{"formula": "WS2 (4 ML, layer sequence AbA BcB AbA BcB)", "case": "site order: bottom to top, uppercase = anion", "xc": "optB86b-vdW", "remark": "not checked against measurements", "V_2 − V_1 (mean electrostatic potential at each layer's atoms, layers numbered from the bottom) [mV]": -48.8, "V_3 − V_2 (mean electrostatic potential at each layer's atoms, layers numbered from the bottom) [mV]": 56.5, "V_4 − V_3 (mean electrostatic potential at each layer's atoms, layers numbered from the bottom) [mV]": -63.9}
{"formula": "4-layer WSe2 with AbA CaC BcB CbC stacking", "case": "site order: bottom to top, uppercase = anion", "xc": "HSE06 on r2SCAN+rVV10 geometries", "remark": "not checked against measurements", "V_2 − V_1 (mean electrostatic potential at each layer's atoms, layers numbered from the bottom) [mV]": 52.4, "V_3 − V_2 (mean electrostatic potential at each layer's atoms, layers numbered from the bottom) [mV]": 45.5, "V_4 − V_3 (mean electrostatic potential at each layer's atoms, layers numbered from the bottom) [mV]": -7.1}